PBEsol on r2SCAN geometries run on fluorinated m-HfO₂ (001) bearing 7.6 bridge-bonded F per nm², recoil ejection of F from the surface, PKA: outermost F, 2 F-Hf bonds to the surface, polar angle 50° from the outward normal, random unblocked azimuth, 1.06 nm² cell, 0 K (remark: not checked against measurements) finished: unrelaxed removal energy of neutral F (all atoms fixed) = 7.58 eV